{"formula": "theta-aluminium oxide", "case": "H interstitial adjacent to the H interstitial, charge -1, spin 1/2, about C1 symmetry, nucleus: H with 1 O at 1.50 Å, part of the defect and with the most spin", "xc": "r2SCAN on HSE06 geometries", "remark": "this charge is never the stable one", "isotropic ¹H hyperfine coupling a [MHz]": 876, "axial ¹H hyperfine coupling b (A∥ = a + 2b) [MHz]": 9.83, "net spin on the atom (in its Voronoi cell) [electrons]": 0.511}
{"formula": "monoclinic hafnium dioxide", "sg": "No. 14", "case": "H interstitial adjacent to Y substituting for Hf, charge +1, spin 1/2, about C1 symmetry, nucleus: H with 1 O at 0.98 Å and 1 Hf at 2.35 Å, part of the defect, 2.82 Å from the atom with the most spin", "xc": "PBEsol on HSE06 geometries", "isotropic ¹H hyperfine coupling a [MHz]": -0.37, "axial ¹H hyperfine coupling b (A∥ = a + 2b) [MHz]": 1.75, "net spin on the atom (in its Voronoi cell) [electrons]": 0.000}